Computed values

zirconium nitride (space group Fm-3m) (compressed along the [100] axis, cell otherwise free to relax) was studied in DFT (r2SCAN), where its lowest vibrational frequency of a small supercell strained 8% in compression (rigid translations removed, imaginary shown as negative) equals 3.51 THz and its lowest vibrational frequency of a small supercell strained 12% in compression (rigid translations removed, imaginary shown as negative) equals 0.97 THz. indium arsenide (space group F-43m) (compressed along the [110] axis, cell otherwise free to relax) was studied in DFT (r2SCAN), where its lowest vibrational frequency of a small supercell strained 12% in compression (rigid translations removed, imaginary shown as negative) equals 0.94 THz.